Calculated properties

compound	space group	system	method	cell volume per atom [Å^3/atom]
cadmium zinc telluride CdZn3Te4	R3m	-	bond-order (force field)	29
barium platinum oxide Ba3PtO4	I4/mmm	(001) biaxial strain, ε = +1%	HSE06 hybrid DFT	18